{"compound": "Ti6Ta2Mo", "space_group": "P-3", "system": "neutral Ta vacancy, 27-atom cell", "method": "DFT (r2SCAN)", "average outward breathing displacement of the defect's nearest neighbours [angstrom]": -0.162, "largest host-atom relaxation distance [angstrom]": 1.068}
{"compound": "HgTeCl", "space_group": "P-1, No. 2", "system": "two-dimensional (2D) nanosheet, 1L nanosheet", "method": "GW (G0W0 from r²SCAN)", "calculated bandgap energy [eV]": 3.04}
{"compound": "cubic spinel CuRh2O4", "system": "S_O defect, site fraction 1/16", "method": "N12", "remark": "doubtful: the cells may differ in a second way, such as a distortion that only some of them made, so their differences needn't come from the stated change", "mean density of states in a window of roughly ±0.4 eV centred on EF [states/eV per atom]": 0.871, "spin polarization around the Fermi energy [%]": -13.33}
{"compound": "TlAsSe3(100) slab", "space_group": "P2_1, No. 4", "system": "slab thickness = 19.1 Å", "method": "HISS", "calculated bandgap energy [eV]": 1.62}
{"compound": "CoPt3Ni2(010) slab", "space_group": "Cmmm, No. 65", "system": "slab thickness = 17.0 Å", "method": "DFT-PBEsol", "net magnetization [μB per atom]": 0.73}
{"compound": "Cu3PS4", "space_group": "P-43m", "system": "neutral S-on-P antisite, 32-atom cell, from the pure elements", "method": "DFT-PBEsol", "formation enthalpy [eV]": 2.12}
{"compound": "HfRhAs(010) slab", "space_group": "Pnma, No. 62", "system": "slab thickness = 7.8 Å", "method": "MGGAC", "mean density of states in a window of roughly ±0.2 eV centred on EF [states/eV per atom]": 0.480}
{"compound": "FeCo14Ge", "space_group": "P4/mmm, No. 123", "system": "neutral O_i defect, 32-atom supercell", "method": "OFR2", "mean density of states in a window of roughly ±0.4 eV centred on EF [states/eV per atom]": 1.006, "spin polarization around the Fermi energy [%]": -56.99, "total magnetic moment per cell [μ_B]": 48.05, "maximum local spin moment [μ_B]": 2.561}
{"compound": "MgScPd6", "space_group": "P4/mmm, No. 123", "method": "r²SCAN+SOC", "mean density of states in a window of roughly ±0.4 eV centred on EF [states/eV per atom]": 0.788}
{"compound": "A15 V3Pd", "space_group": "Pm-3n", "method": "DFT-PBEsol", "Voigt-Reuss-Hill Poisson ratio ν_VRH": 0.323, "longitudinal sound speed in the polycrystalline material [km/s]": 6.416, "S-wave velocity of the polycrystalline material [km/s]": 3.278, "Debye temperature from elastic wave velocities [K]": 460.3}
{"compound": "CuGe2P3(100) slab", "space_group": "Imm2, No. 44", "system": "slab thickness = 7.6 Å", "method": "DFT (r2SCAN)", "average nearest-neighbour interatomic distance [angstrom]": 2.278, "vertical distance between the film's topmost and bottommost nuclei [angstrom]": 6.405, "smallest interatomic separation [angstrom]": 2.217}
{"compound": "K2VBr6", "space_group": "Fm-3m, No. 225", "system": "neutral v_V defect, 36-atom supercell", "method": "DFT (r2SCAN)", "average outward breathing displacement of the defect's nearest neighbours [angstrom]": 0.056, "largest host-atom relaxation distance [angstrom]": 0.265}
{"compound": "Cu3Sn", "space_group": "P6_3/mmc, No. 194", "system": "In_Cu defect, site fraction 1/18", "method": "DFT (r2SCAN)", "mean density of states in a window of roughly ±0.4 eV centred on EF [states/eV per atom]": 0.234}
{"compound": "ScPdGa(001) slab", "space_group": "Pnma, No. 62", "system": "slab thickness = 15.0 Å", "method": "DFT (r2SCAN)", "WF [eV]": 4.49}
{"compound": "TiRu2Ge", "space_group": "Fm-3m, No. 225", "method": "r²SCAN+SOC", "enthalpy of formation [eV atom⁻¹]": -0.77}
{"compound": "Pd4Te", "space_group": "Fdd2", "system": "(100) surface, 9.6 Å film", "method": "PET-OMat-S (machine-learned potential)", "surface formation energy [J/m²]": 0.83}
{"compound": "rock-salt yttrium monosulfide", "system": "Se_S defect, 12.5% Se substitution", "method": "DFT (r2SCAN)", "lattice parameter along the a axis [angstrom]": 5.561, "average nearest-neighbor distance at the 6-coordinate dopant site [angstrom]": 2.908, "per-atom volume change ΔV/V0 [%]": 2.019}
{"compound": "InGa2AlAs4", "space_group": "C2/m, No. 12", "system": "neutral Cu_i defect, 32-atom supercell", "method": "WC", "mean density of states in a window of roughly ±0.4 eV centred on EF [states/eV per atom]": 0.330}
{"compound": "LaBiO4(001) slab", "space_group": "C2/c, No. 15", "system": "slab thickness = 6.2 Å", "method": "hybrid DFT (HSE06)", "valence band maximum below the vacuum level [eV]": 6.49}
{"compound": "L12 TiPt3", "space_group": "Pm-3m", "system": "Ba substituting for Ti, 1 in 8", "method": "MS1", "remark": "doubtful: it includes the strain energy of another functional's geometry", "substitution energy E_sub [eV]": 4.18}
{"compound": "Sr2ZrO4", "space_group": "Pbam, No. 55", "system": "As_O defect (5-fold site), site fraction 1/16", "method": "BLYP", "total magnetic moment per cell [μ_B]": 1.001, "maximum local spin moment [μ_B]": 0.355}
{"compound": "indium monosulfide (InS)", "space_group": "R-3m, No. 166", "system": "two-dimensional (2D) nanosheet, 2 monolayers", "method": "rVV10", "cleaving energy [J/m²]": 0.33}
{"compound": "Cd2SnPbPAs3", "space_group": "P1", "method": "BEEF-vdW", "S-wave velocity of the polycrystalline material [km/s]": 1.897, "Debye temperature from elastic wave velocities [K]": 202.8}
{"compound": "Cs2PbCl2At2(100) slab", "space_group": "I4/mmm, No. 139", "system": "slab thickness = 11.3 Å", "method": "hybrid DFT (HSE06)", "calculated bandgap energy [eV]": 3.26}
{"compound": "LaTi2Ir2", "space_group": "I4/mmm, No. 139", "system": "neutral V_Ir defect, 25-atom supercell, elemental reference states", "method": "hybrid DFT (HSE06)", "remark": "doubtful: it includes the strain energy of another functional's geometry", "formation enthalpy [eV]": 4.11}
{"compound": "Cd10SSe5Te4", "space_group": "P1", "system": "I substituting for Te (site 1 of 4), 1 in 8", "method": "DFT-PBEsol", "substitution energy E_sub [eV]": 0.09}
{"compound": "MnFeCoPd", "space_group": "P4mm, No. 99", "method": "BLYP", "net magnetization [μB per atom]": 1.69}
{"compound": "ScCuSSe", "space_group": "C2/m", "method": "r²SCAN+SOC", "remark": "doubtful: it includes the strain energy of another functional's geometry", "enthalpy of formation [eV atom⁻¹]": -1.41}
{"compound": "Ba2SrAg6", "space_group": "P6/mmm, No. 191", "system": "Pb_Ag defect, 16.7% Pb substitution", "method": "hybrid DFT (HSE06)", "mean density of states in a window of roughly ±0.4 eV centred on EF [states/eV per atom]": 0.484}
{"compound": "CdZn2O3", "space_group": "I-4m2", "system": "(100) surface, 8.3 Å film", "method": "DFT (r2SCAN)", "valence band maximum below the vacuum level [eV]": 5.77}
{"compound": "IrPTe(001) slab", "space_group": "P2_1/c, No. 14", "system": "slab thickness = 6.0 Å", "method": "DFT (LDA)", "calculated bandgap energy [eV]": 0.00}
{"compound": "CaZrCu2", "space_group": "P4/mmm", "system": "neutral Cu-on-Zr antisite, 32-atom cell", "method": "DFT (r2SCAN)", "mean density of states in a window of roughly ±0.4 eV centred on EF [states/eV per atom]": 0.736}